Computed values

At the SCAN+rVV10 level, HfPtCo4 [F-43m, cubic] shows a N(E) within ~0.4 eV of EF of 1.089 states/eV per atom, a spin polarisation in the vicinity of the Fermi level of -62.19 % and a largest single-site spin moment (m_max) of 1.765 μ_B.
At the HSE06 level, BaMg2Pt [Cmcm] shows a N(E) within ~0.4 eV of EF of 0.476 states/eV per atom.
According to HSE06, CuSiAsTe [R3m, rhombohedral] has a N(E) within ~0.4 eV of EF of 0.179 states/eV per atom.
According to AM05, Co2ZrSi2 [I4/mmm, tetragonal] has a N(E) within ~0.4 eV of EF of 0.596 states/eV per atom.
At the TM level, U2BiSbTe2 [P-4m2, tetragonal] (1 + 1 superlattice) shows a N(E) within ~0.4 eV of EF of 1.139 states/eV per atom, a spin polarisation in the vicinity of the Fermi level of 78.68 % and a largest single-site spin moment (m_max) of 2.553 μ_B.
According to v2-sregTM, FeRuPt [I4mm, tetragonal] (remark: not the ground state) has a N(E) within ~0.4 eV of EF of 1.010 states/eV per atom, a spin polarisation in the vicinity of the Fermi level of 1.59 % and a largest single-site spin moment (m_max) of 2.172 μ_B.
According to AM05, Lu3InC [Pm-3m, cubic] (remark: doubtful: the average over energy may be far from the value at the Fermi level itself, and can even change the other way) has a N(E) within ~0.4 eV of EF of 0.299 states/eV per atom.
According to BEEF-vdW, InCrFBrCl [Pmmm, orthorhombic] (1 + 1 superlattice) has a N(E) within ~0.4 eV of EF of 0.175 states/eV per atom, a spin polarisation in the vicinity of the Fermi level of 99.85 % and a largest single-site spin moment (m_max) of 3.700 μ_B.
At the PBEsol level, Fe4InGa [P-3m1] (2 + 2 superlattice) shows a N(E) within ~0.4 eV of EF of 0.568 states/eV per atom, a spin polarisation in the vicinity of the Fermi level of -24.92 %, a largest single-site spin moment (m_max) of 2.291 μ_B, a MAE (positive for easy axis) of -0.053 meV atom⁻¹, a magneto-crystalline anisotropy energy (MAE) per volume (positive values favour an easy axis) of -0.650 MJ/m³ and an orbital magnetic moment of the most magnetic element of 0.053 μ_B.
At the r2SCAN level, B2 IrAl [Pm-3m] (remark: doubtful: the average over energy may be far from the value at the Fermi level itself, and can even change the other way) shows a N(E) within ~0.4 eV of EF of 0.329 states/eV per atom.
According to r2SCAN, CoNi2InSb [P-6m2, hexagonal] has a N(E) within ~0.4 eV of EF of 0.782 states/eV per atom.
At the HSE06 level, ZrTaC2 [R-3m, rhombohedral] (1 + 1 superlattice) shows a N(E) within ~0.4 eV of EF of 0.226 states/eV per atom, a shear modulus (VRH average) of 218.5 GPa, a modulus of elasticity (Hill average) of 525.3 GPa, a Poisson's ratio (Hill) of 0.202, an isotropic aggregate VP of 7.509 km s⁻¹ and a polycrystalline shear wave velocity of 4.588 km s⁻¹.
At the HSE06 level, ordered Hf0.5Zr0.5NiSiGe [Pmm2, orthorhombic] (1 + 1 superlattice) shows a N(E) within ~0.4 eV of EF of 0.442 states/eV per atom.
According to rev-vdW-DF2, CdTiAlGa [Pmmm] (1 + 1 superlattice) has a N(E) within ~0.4 eV of EF of 0.399 states/eV per atom.
At the r2SCAN+rVV10 level, LaRuGe [P4/nmm, tetragonal] shows a N(E) within ~0.4 eV of EF of 0.667 states/eV per atom.
According to EV93, ordered Hf0.5Ti0.5Br1.5Cl1.5 [P31m, trigonal] (1 + 1 superlattice) has a N(E) within ~0.4 eV of EF of 0.455 states/eV per atom.